Relaxed structures from a DFT study of the 180° domain wall on (11-20) in wurtzite Al0.750Lu0.250N

They can include metastable forms and reference structures, such as a clean host or a free molecule. Learned potentials proposed many of the starting structures, and made any amorphous part.

The alloy with the wall at one place (90 Al, 30 Lu and 120 N atoms), relaxed in r2SCAN+rVV10:
240
Lattice="10.1984 0 0 0 11.2753 0 -0.0693 2.7609 24.4746" pbc="T T T"
N 0.396 10.423 0.672
N 2.821 3.153 0.798
N 0.275 4.925 0.781
Al 10.079 8.625 0.788
N 2.887 8.759 0.828
Al 2.313 10.543 0.801
Lu 7.589 10.663 0.839
N 7.824 3.084 0.861
Al 9.867 3.145 0.915
Lu 5.05 3.205 0.863
Al 2.205 4.956 0.901
Al 7.457 4.952 0.854
N 5.557 5.293 0.881
Al 4.782 8.727 0.91
N 8.192 8.666 1.004
N 5.382 10.479 1.051
N 0.464 7.6 2.252
N 2.726 0.356 2.371
Al 2.305 2.293 2.414
Al 10.012 5.816 2.421
Al 4.748 5.908 2.405
Al 2.347 7.728 2.357
Lu 0.033 0.399 2.45
N 8.114 0.502 2.537
Al 7.4 2.187 2.549
N 0.422 2.51 2.512
N 8.154 5.642 2.457
N 2.843 5.836 2.503
N 5.127 7.765 2.477
Al 4.71 11.516 2.46
N 5.485 1.952 2.599
Lu 7.318 7.624 2.577
N 5.555 4.763 3.718
Al 4.852 3.013 4.012
N 2.92 3.093 4.044
Al 7.46 4.846 4.005
N 2.725 8.794 3.961
Al 4.663 8.772 4.002
N 8.044 3.081 4.129
Al 9.958 3.176 4.148
Al 2.246 4.889 4.094
N 0.33 5.022 4.145
Lu 10.142 8.701 4.106
N 5.077 10.612 4.053
Al 2.396 10.717 4.092
Lu 7.291 10.681 4.165
N 8.025 8.688 4.278
N 0.502 10.766 4.333
N 5.478 7.833 5.442
Lu 5.004 5.751 5.534
N 5.458 2.214 5.613
N 2.931 11.721 5.615
Al 4.795 11.685 5.603
N 0.384 2.235 5.736
Al 2.297 2.221 5.669
Al 7.406 2.241 5.725
N 2.84 5.593 5.747
N 7.886 5.86 5.675
Al 7.428 7.755 5.741
Al 9.852 5.848 5.767
Lu 2.313 7.658 5.815
Al 9.944 11.678 5.778
N 8.085 11.763 5.822
N 0.167 7.654 6.002
N 5.609 10.8 7.019
Al 4.825 3.079 7.204
N 2.877 3.057 7.35
N 8.061 3.146 7.265
Al 9.941 3.09 7.339
N 5.598 4.781 7.302
N 0.258 4.914 7.337
Al 7.458 4.931 7.349
Lu 5.068 8.782 7.303
Al 7.502 10.74 7.267
Al 2.151 4.848 7.351
N 7.822 8.739 7.417
N 0.047 10.612 7.399
Lu 2.217 10.652 7.392
Al 9.766 8.716 7.461
N 2.914 8.639 7.601
N 5.505 2.261 8.668
Al 7.389 2.288 8.784
N 7.88 11.732 8.827
N 0.334 2.149 8.925
Lu 4.687 5.932 8.859
N 8.054 5.902 8.899
Al 10.037 5.923 8.932
Lu 5.054 11.547 8.937
Al 9.846 11.643 8.949
Al 2.29 2.141 8.959
N 2.47 5.878 8.973
Al 7.409 7.664 9.028
N 0.191 7.818 9.027
Al 2.12 7.756 9.046
N 5.528 7.819 9.119
N 2.87 11.648 9.165
N 7.508 3.244 10.409
Al 0.483 3.109 10.611
N 2.405 3.105 10.621
Lu 5.279 3.102 10.58
N 10.118 4.934 10.624
Al 8.185 4.956 10.574
Lu 7.847 10.51 10.603
N 10.044 10.631 10.575
Al 2.726 4.993 10.702
N 4.607 5.06 10.734
N 7.465 8.415 10.742
N 2.267 8.735 10.685
Al 0.346 8.775 10.688
Al 2.992 10.511 10.702
Al 5.513 8.645 10.77
N 4.96 10.411 10.806
N 4.671 1.876 12.227
N 0.105 2.118 12.234
Al 2.799 2.057 12.223
Lu 8.123 2.226 12.19
Al 8.143 7.616 12.248
N 2.377 11.437 12.237
Al 0.487 11.467 12.158
N 7.192 11.631 12.246
N 7.736 5.753 12.252
Al 0.352 5.899 12.257
N 2.261 5.943 12.295
Lu 5.527 6.003 12.345
Al 2.838 7.807 12.254
N 10.037 7.754 12.261
N 4.686 7.953 12.267
Al 5.344 11.445 12.312
N 9.993 10.458 13.622
N 7.23 8.447 13.686
N 2.399 3.101 13.825
Al 0.45 8.684 13.83
Al 5.346 8.675 13.839
Lu 5.337 2.999 13.928
Al 0.472 3.144 13.877
Al 8.128 4.891 13.93
Al 2.852 4.982 13.876
N 10.053 4.97 13.881
N 2.355 8.737 13.899
Lu 7.83 10.505 13.868
Al 2.961 10.594 13.853
N 7.494 3.138 14.014
N 4.705 5.005 14.026
N 4.95 10.57 13.985
N 4.828 7.63 15.327
N 2.35 11.664 15.281
Al 2.883 7.668 15.43
Lu 0.222 11.578 15.422
Al 2.896 2.187 15.457
N 9.907 2.389 15.461
N 7.338 5.665 15.509
Al 5.411 5.816 15.52
Al 0.424 5.884 15.483
N 2.305 5.87 15.473
Lu 7.995 7.688 15.527
N 10.145 7.759 15.459
Al 8.017 2.25 15.584
Al 5.477 11.56 15.597
N 7.503 11.643 15.702
N 4.807 2.052 15.76
N 2.196 3.234 16.86
Al 0.327 3.205 17.034
Al 8.002 4.933 17.13
Al 2.902 4.978 17.057
N 4.837 4.951 17.115
N 9.928 5.031 17.078
N 2.325 8.392 17.104
Lu 5.385 8.606 17.147
Lu 2.725 10.525 17.098
N 4.85 10.634 17.056
N 7.445 3.13 17.17
Al 5.501 3.156 17.151
Al 0.406 8.562 17.166
Al 8.125 10.618 17.23
N 10.118 10.453 17.297
N 7.562 8.803 17.363
N 7.607 11.69 18.65
Al 8.093 2.219 18.71
N 10.076 2.154 18.685
Lu 2.767 2.309 18.731
N 4.91 2.464 18.745
Al 0.359 5.802 18.713
Al 5.426 5.767 18.749
N 7.375 5.874 18.706
Al 2.821 7.582 18.743
N 2.279 5.726 18.779
N 4.676 7.455 18.783
Al 8.112 7.676 18.813
N 10.034 7.667 18.784
Al 0.405 11.53 18.83
Lu 5.425 11.675 18.808
N 2.304 11.522 18.94
N 9.841 4.821 20.155
N 2.316 8.717 20.222
N 7.431 3.095 20.307
Al 7.969 4.916 20.282
Al 0.41 8.712 20.347
Al 0.297 3.063 20.358
Al 5.492 3.132 20.357
Al 2.927 4.909 20.445
N 4.906 4.955 20.424
Lu 5.419 8.547 20.438
N 7.582 8.459 20.427
N -0.009 10.601 20.43
Al 2.842 10.563 20.447
Lu 8.059 10.576 20.385
N 4.747 10.558 20.538
N 2.159 3.181 20.583
N 4.693 13.301 21.69
N 7.224 11.784 21.939
Al 7.985 13.498 21.921
Lu 0.176 5.748 22.043
N 2.306 5.683 22.042
Al 5.546 5.836 22.026
N 7.571 5.817 21.999
Al 8.105 7.679 22.037
N 10.07 7.905 22.029
Al 0.431 11.525 22.044
Al 5.351 11.56 21.978
Al 2.826 13.37 21.95
N 9.948 13.388 21.975
Lu 2.803 7.743 22.122
N 2.328 11.509 22.083
N 4.952 7.615 22.274
N 7.359 3.148 23.405
N 4.798 4.975 23.473
Lu 5.171 2.937 23.563
Al 0.39 2.969 23.599
N 2.43 3.014 23.633
Al 2.896 4.896 23.621
Al 7.969 4.86 23.649
N 7.461 8.47 23.596
N 4.949 10.602 23.637
Lu 7.855 10.564 23.596
N 10.042 10.573 23.554
Al 5.523 8.724 23.655
Al 0.358 8.783 23.666
Al 2.916 10.593 23.662
N 9.883 4.706 23.909
N 2.27 8.858 23.875

The alloy with the wall at one place (90 Al, 30 Lu and 120 N atoms), relaxed in r2SCAN+rVV10:
240
Lattice="10.1984 0 0 0 11.2753 0 -0.0693 2.7609 24.4746" pbc="T T T"
N 0.406 10.423 0.676
N 2.829 3.156 0.808
N 0.284 4.926 0.786
Al 10.09 8.624 0.794
N 2.897 8.761 0.834
Al 2.323 10.546 0.805
Lu 7.598 10.661 0.84
N 7.83 3.086 0.866
Al 9.875 3.146 0.92
Lu 5.056 3.207 0.877
Al 2.214 4.958 0.908
Al 7.462 4.953 0.859
N 5.563 5.294 0.887
Al 4.791 8.728 0.917
N 8.203 8.665 1.01
N 5.392 10.479 1.061
N 0.477 7.598 2.255
Lu 0.042 0.401 2.45
N 2.74 0.358 2.374
Al 2.315 2.295 2.423
Al 10.02 5.816 2.426
Al 4.756 5.908 2.413
Al 2.36 7.729 2.363
N 8.125 0.503 2.533
Al 7.408 2.187 2.549
N 0.433 2.51 2.513
N 8.163 5.641 2.459
N 2.852 5.837 2.512
N 5.134 7.766 2.486
Al 4.723 11.517 2.47
N 5.494 1.953 2.614
Lu 7.327 7.622 2.578
N 5.563 4.765 3.728
Al 4.86 3.016 4.027
Al 7.47 4.846 4.006
N 2.739 8.798 3.967
Al 4.678 8.774 4.011
N 2.93 3.096 4.053
N 8.052 3.078 4.122
Al 9.966 3.173 4.145
Al 2.249 4.888 4.101
N 0.337 5.015 4.149
Lu 10.159 8.701 4.105
N 5.098 10.612 4.062
Al 2.406 10.722 4.088
Lu 7.309 10.672 4.155
N 8.043 8.68 4.275
N 0.514 10.769 4.333
Lu 4.99 5.762 5.535
N 5.496 7.837 5.453
N 5.463 2.217 5.636
N 2.949 11.73 5.605
Al 4.813 11.684 5.608
N 0.396 2.233 5.732
Al 2.313 2.228 5.682
Al 7.409 2.236 5.712
N 7.91 5.859 5.667
Al 7.445 7.749 5.737
N 2.833 5.591 5.754
Al 9.88 5.843 5.775
Lu 2.336 7.66 5.821
Al 9.945 11.675 5.776
N 8.084 11.758 5.815
N 0.191 7.647 5.991
N 5.604 10.814 7.055
Al 4.862 3.08 7.244
N 8.052 3.144 7.23
Al 9.929 3.094 7.313
N 5.589 4.804 7.297
Al 7.455 4.924 7.312
Lu 5.114 8.781 7.327
Lu 2.211 10.633 7.34
Al 7.51 10.75 7.272
N 2.891 3.049 7.383
N 0.278 4.919 7.374
Al 2.197 4.859 7.386
N 7.843 8.737 7.405
Al 9.8 8.7 7.446
N 0.062 10.585 7.375
N 2.958 8.638 7.604
N 5.586 2.283 8.742
Al 7.465 2.264 8.797
N 7.964 11.696 8.826
N 0.275 2.141 8.897
N 7.995 5.914 8.873
Lu 4.882 11.597 8.912
Al 2.154 2.176 8.974
N 2.637 5.849 9.013
Lu 4.848 5.915 8.956
Al 9.929 5.913 8.952
Al 7.457 7.713 9.039
N 0.279 7.778 9.007
Al 9.869 11.578 8.963
Al 2.186 7.739 9.064
N 2.724 11.671 9.146
N 5.602 7.904 9.217
N 8.117 3.241 10.269
Lu 4.734 3.038 10.532
Al 9.99 3.138 10.479
Al 7.501 4.988 10.501
Lu 7.387 10.426 10.479
N 0.28 10.547 10.537
N 2.518 3.113 10.613
N 5.645 4.907 10.613
N 0.197 5.017 10.61
Al 2.086 4.982 10.644
N 8.131 8.405 10.636
Al 9.974 8.634 10.65
N 2.781 8.691 10.643
Al 2.224 10.588 10.638
Al 4.715 8.747 10.651
N 5.244 10.514 10.728
N 8.112 11.517 12.042
N 5.462 1.883 12.123
Lu 7.661 2.244 12.113
Al 9.957 11.463 12.126
N 0.149 2.134 12.197
Al 2.11 2.09 12.189
N 7.887 5.842 12.239
N 2.694 5.877 12.216
Al 9.858 5.938 12.215
N 0.326 7.715 12.231
Al 2.234 7.725 12.209
Al 7.329 7.68 12.153
N 5.397 7.965 12.157
N 2.771 11.54 12.22
Al 4.745 11.481 12.209
Lu 4.906 5.937 12.292
N 10.018 10.43 13.709
N 2.305 3.076 13.828
N 7.329 8.546 13.797
Al 5.414 8.709 13.847
Al 0.326 3.174 13.892
Al 2.803 4.922 13.913
N 9.976 4.994 13.891
Al 0.45 8.696 13.87
N 2.394 8.734 13.876
Al 2.922 10.582 13.876
N 4.967 10.603 13.942
Lu 7.787 10.579 13.859
Lu 5.306 2.957 13.97
Al 8.026 4.914 13.971
N 7.459 3.155 14.072
N 4.67 4.924 14.122
N 4.815 7.622 15.275
N 2.335 11.648 15.296
Al 2.885 7.662 15.406
Al 2.849 2.177 15.468
N 9.874 2.401 15.486
N 7.311 5.697 15.546
Al 5.406 5.814 15.534
Al 0.402 5.887 15.484
N 2.277 5.865 15.465
N -0.023 7.759 15.478
Lu 0.207 11.587 15.45
Al 7.992 2.265 15.617
Lu 8.038 7.706 15.565
Al 5.459 11.557 15.604
N 7.476 11.674 15.729
N 4.757 2.027 15.805
N 2.175 3.242 16.865
Al 0.307 3.216 17.05
N 4.847 10.602 17.048
Al 2.889 4.984 17.063
N 4.82 4.962 17.139
N 9.911 5.042 17.088
N 2.338 8.384 17.098
Lu 5.38 8.579 17.126
Lu 2.723 10.518 17.111
N 7.422 3.146 17.2
Al 5.477 3.162 17.17
Al 7.984 4.946 17.151
Al 0.419 8.564 17.181
Al 8.11 10.626 17.242
N 10.112 10.451 17.317
N 7.551 8.814 17.39
Al 8.08 2.227 18.728
N 10.067 2.159 18.697
Lu 2.759 2.316 18.736
Al 0.353 5.809 18.723
N 7.37 5.885 18.727
Al 2.823 7.584 18.747
N 7.596 11.699 18.664
N 4.9 2.464 18.766
N 2.272 5.731 18.786
Al 5.421 5.772 18.767
N 4.676 7.462 18.788
Al 8.11 7.686 18.83
N 10.034 7.673 18.795
Al 0.404 11.534 18.841
Lu 5.415 11.672 18.796
N 2.305 11.528 18.947
N 9.839 4.824 20.165
N 2.317 8.725 20.223
N 7.428 3.102 20.324
Al 7.967 4.922 20.296
Al 0.295 3.067 20.368
Al 5.489 3.134 20.372
N 4.903 4.959 20.438
N 7.585 8.468 20.444
Lu 5.423 8.557 20.438
Al 0.411 8.719 20.355
N -0.009 10.607 20.441
Lu 8.057 10.585 20.394
Al 2.926 4.912 20.454
Al 2.846 10.571 20.454
N 4.752 10.57 20.541
N 2.158 3.184 20.592
N 4.696 13.306 21.707
Al 7.986 13.503 21.932
Al 5.548 5.844 22.035
N 7.574 5.823 22.01
Al 8.109 7.683 22.047
N 10.075 7.908 22.037
Al 5.356 11.566 21.985
N 7.229 11.79 21.954
Al 2.831 13.375 21.959
N 9.95 13.391 21.985
N 2.31 5.688 22.051
Lu 0.179 5.752 22.051
Lu 2.807 7.749 22.123
Al 0.435 11.529 22.052
N 2.332 11.513 22.091
N 4.955 7.624 22.276
N 7.361 3.154 23.414
N 4.804 4.984 23.484
Lu 5.173 2.944 23.576
Al 0.397 2.972 23.605
N 2.437 3.02 23.641
Al 2.902 4.903 23.629
N 7.465 8.472 23.605
N 4.955 10.604 23.643
Lu 7.864 10.563 23.603
N 10.05 10.574 23.561
Al 7.973 4.864 23.657
Al 5.528 8.727 23.661
Al 0.366 8.785 23.673
Al 2.924 10.596 23.668
N 9.888 4.707 23.916
N 2.278 8.86 23.881

The alloy with the wall at one place (90 Al, 30 Lu and 120 N atoms), relaxed in r2SCAN+rVV10:
240
Lattice="10.1984 0 0 0 11.2753 0 -0.0693 2.7609 24.4746" pbc="T T T"
N 0.406 10.418 0.676
N 2.827 3.152 0.807
N 0.282 4.923 0.787
Al 10.088 8.621 0.791
N 2.894 8.757 0.833
Al 2.323 10.542 0.805
Lu 7.592 10.657 0.841
N 7.826 3.081 0.869
Al 9.872 3.143 0.922
Lu 5.054 3.202 0.877
Al 7.458 4.948 0.863
Al 2.213 4.955 0.908
N 5.558 5.291 0.892
Al 4.787 8.725 0.919
N 8.2 8.662 1.003
N 5.386 10.478 1.064
N 0.471 7.595 2.254
Lu 0.036 0.4 2.446
N 2.735 0.356 2.375
Al 2.311 2.293 2.424
Al 10.016 5.812 2.426
Al 4.75 5.905 2.417
Al 2.355 7.726 2.363
N 8.119 0.501 2.535
N 0.428 2.508 2.515
N 8.158 5.637 2.463
N 2.846 5.834 2.513
N 5.129 7.764 2.49
Al 4.718 11.515 2.475
N 5.488 1.952 2.619
Al 7.402 2.184 2.553
Lu 7.322 7.618 2.571
N 5.555 4.763 3.734
Al 4.852 3.014 4.032
Al 7.461 4.844 4.01
N 2.731 8.799 3.966
Al 4.671 8.774 4.018
N 2.922 3.095 4.055
N 8.042 3.075 4.127
Al 9.957 3.17 4.147
Al 2.242 4.887 4.101
N 0.329 5.013 4.149
Lu 10.148 8.699 4.1
N 5.096 10.611 4.07
Al 2.394 10.721 4.087
Lu 7.304 10.671 4.157
N 8.029 8.675 4.272
N 0.501 10.768 4.33
Lu 4.981 5.761 5.542
N 5.478 7.84 5.468
N 5.45 2.218 5.644
N 2.939 11.729 5.601
Al 4.803 11.682 5.619
N 0.383 2.23 5.734
Al 2.301 2.227 5.683
Al 7.396 2.235 5.718
N 7.897 5.856 5.671
Al 7.429 7.748 5.737
N 2.824 5.593 5.753
Al 9.87 5.842 5.773
Lu 2.33 7.661 5.823
Al 9.93 11.673 5.775
N 8.066 11.755 5.825
N 0.182 7.646 5.983
N 5.582 10.817 7.077
N 8.038 3.142 7.238
Al 4.843 3.082 7.251
Al 9.917 3.092 7.316
N 5.574 4.806 7.308
Al 7.44 4.922 7.316
Lu 5.108 8.782 7.35
Lu 2.204 10.635 7.337
Al 7.49 10.748 7.285
N 2.873 3.049 7.382
N 0.265 4.918 7.37
Al 2.188 4.86 7.383
N 7.828 8.731 7.403
Al 9.791 8.698 7.437
N 0.047 10.585 7.367
N 2.953 8.642 7.606
N 5.564 2.299 8.758
Al 7.443 2.268 8.803
N 7.936 11.693 8.848
N 0.252 2.137 8.903
N 7.972 5.905 8.882
Al 9.91 5.907 8.947
Al 2.136 2.178 8.979
N 2.639 5.851 9.006
Lu 4.846 5.927 8.969
Al 7.447 7.711 9.041
N 0.284 7.768 8.987
Lu 4.884 11.6 8.95
Al 9.851 11.575 8.951
Al 2.195 7.739 9.069
N 2.726 11.675 9.134
N 5.593 7.918 9.26
N 8.075 3.224 10.297
Lu 4.712 3.069 10.541
Al 9.955 3.128 10.493
Al 7.481 4.989 10.529
Lu 7.397 10.427 10.52
N 0.265 10.547 10.499
N 2.499 3.119 10.608
N 0.179 5.002 10.585
Al 2.067 4.983 10.618
N 8.134 8.408 10.609
Al 9.972 8.629 10.607
Al 2.212 10.592 10.61
N 5.611 4.959 10.668
N 2.801 8.683 10.659
Al 4.757 8.763 10.716
N 5.241 10.536 10.787
N 5.412 1.863 12.126
Lu 7.546 2.173 12.095
N 8.159 11.461 12.144
Al 9.986 11.463 12.115
Al 2.082 2.143 12.23
N 0.131 2.155 12.225
N 7.932 5.831 12.244
N 2.647 5.882 12.213
Al 9.863 5.891 12.216
N 0.322 7.693 12.185
Al 7.417 7.693 12.189
Al 2.185 7.752 12.234
N 2.703 11.553 12.201
Lu 4.826 6.034 12.314
N 5.527 8.069 12.297
Al 4.646 11.466 12.283
N 0.276 10.412 13.59
N 8.102 8.528 13.68
Al 9.986 8.617 13.728
Al 2.18 10.568 13.741
N 2.713 3.087 13.756
Al 2.146 4.892 13.777
N 0.211 4.972 13.809
N 2.785 8.723 13.797
Al 4.717 8.803 13.827
Lu 7.387 10.512 13.813
Lu 4.941 3.01 13.862
Al 9.805 3.193 13.854
Al 7.366 4.973 13.897
N 5.186 10.646 13.949
N 7.835 3.176 13.98
N 5.483 5.005 13.979
N 4.843 7.625 15.308
N 2.222 11.678 15.274
Al 2.799 2.165 15.445
N 2.327 5.843 15.437
Al 2.869 7.635 15.42
Lu 0.047 11.561 15.426
N 9.876 2.385 15.535
Al 0.409 5.892 15.512
N -0.002 7.751 15.493
Al 7.989 2.26 15.634
N 7.407 5.745 15.628
Al 5.486 5.87 15.58
Lu 8.041 7.732 15.621
Al 5.423 11.598 15.594
N 7.58 11.638 15.684
N 4.796 2.067 15.768
N 2.192 3.237 16.855
Al 2.907 4.976 17.038
N 4.817 10.651 17.031
Al 0.332 3.204 17.054
Al 5.483 3.172 17.149
N 4.831 4.967 17.11
N 9.95 5.025 17.104
N 2.35 8.393 17.092
Lu 5.356 8.626 17.136
Lu 2.686 10.546 17.052
N 7.419 3.152 17.189
Al 8.033 4.945 17.175
Al 0.435 8.562 17.183
N 10.109 10.441 17.322
Al 8.11 10.624 17.259
N 7.522 8.843 17.441
N 7.575 11.716 18.65
Al 8.082 2.231 18.725
N 10.072 2.155 18.703
Lu 2.759 2.316 18.731
N 4.899 2.48 18.75
Al 0.372 5.805 18.732
N 7.381 5.88 18.742
Al 2.833 7.585 18.745
N 2.29 5.729 18.777
Al 5.431 5.773 18.759
N 4.686 7.464 18.783
Al 8.109 7.685 18.847
N 10.036 7.668 18.794
Al 0.412 11.531 18.838
Lu 5.394 11.683 18.794
N 2.312 11.522 18.93
N 9.847 4.824 20.172
N 2.316 8.718 20.221
N 7.431 3.102 20.321
Al 7.973 4.921 20.306
Al 0.298 3.063 20.371
Al 5.491 3.136 20.363
Al 2.932 4.911 20.45
N 4.908 4.961 20.432
Lu 5.43 8.55 20.443
Al 0.41 8.715 20.356
N -0.012 10.605 20.436
Al 2.847 10.563 20.441
Lu 8.052 10.586 20.375
N 7.592 8.466 20.462
N 4.753 10.56 20.537
N 2.162 3.183 20.589
N 4.699 13.301 21.696
N 7.23 11.783 21.943
Al 7.987 13.498 21.929
N 2.314 5.684 22.049
Al 5.55 5.84 22.037
N 7.576 5.819 22.018
N 10.08 7.904 22.04
Al 0.435 11.525 22.048
Al 5.357 11.56 21.979
Al 2.832 13.369 21.953
N 9.951 13.388 21.985
Lu 0.184 5.748 22.058
Lu 2.807 7.747 22.123
Al 8.113 7.679 22.059
N 2.333 11.507 22.082
N 4.956 7.619 22.28
N 7.36 3.146 23.413
N 4.805 4.976 23.484
Lu 5.17 2.936 23.572
Al 0.397 2.966 23.606
N 2.438 3.014 23.639
Al 2.903 4.897 23.628
N 7.465 8.469 23.613
N 4.955 10.603 23.642
Lu 7.867 10.559 23.595
N 10.053 10.571 23.559
Al 7.972 4.856 23.66
Al 5.527 8.724 23.665
Al 0.369 8.782 23.675
Al 2.923 10.593 23.664
N 9.886 4.701 23.921
N 2.279 8.856 23.882
